| Formula | Case | Functional | Remark | Oxygen-17 quadrupolar coupling C_Q [MHz] |
|---|---|---|---|---|
| InGaZnO4 in the amorphous state | O atom (bonded to 1 In, 1 Ga and 1 Zn; 3.28 Å from the defect) at an O vacancy holding one H (charge +1; as H on metal; the missing O was bonded to 1 In, 2 Ga and 1 Zn; nearest metals Ga at 1.9 Å, Zn at 2.1 Å, In at 2.3 Å, Ga at 2.5 Å and Ga at 2.9 Å) | HSE06 on r2SCAN geometries | such values missed their lab check; a learned potential made the glass; the sign means little, as η is near 1 | 4.96 |